Calculated properties

1. D019 Ti₃Sn: DFT (LDA) (remark: doubtful: it includes the strain energy of another functional's geometry) E_form -0.34 eV atom⁻¹